Computed values

Crystal  Symmetry  Theory  Remark  ΔEf [eV atom⁻¹]
tetragonal HfTa₂WO₁₀  P4mm  mBEEF  doubtful: it includes the strain energy of another functional's geometry  -2.92
trigonal GaB₃As₃P  P3m1  MS1  -  -0.05
tetragonal PdAuCu  I4mm  DFT-PBEsol  -  -0.11
orthorhombic NbPd₂  Immm  PET-OMAD-S (machine-learned potential)  -  -0.46
rhombohedral SnGeS₃  R3̄  r2SCAN+rVV10  doubtful: it relaxed to a cell whose proportions differ from the given one's by over 8%  -0.33
orthorhombic RbAuS  Cmcm  PBEsol+D3(BJ)  -  -0.77
triclinic SnGe₃S₈  P1  DFT-PBEsol  -  -0.26
trigonal Ag₄CuIn  P3m1  PBEsol+D3(BJ)  doubtful: it includes the strain energy of another functional's geometry  0.09
monoclinic InGa₃Sb₃As  Pm  SG4  -  -0.09
monoclinic Y₃H₃I₂ClBr₃  Cm  PET-OMat-S+D3(BJ) (machine-learned potential)  -  -1.74
rhombohedral BiAuTe₂  R3̄m  BLYP  -  -0.07
V4Mo  R-3m  DFT-HSE06  -  -0.07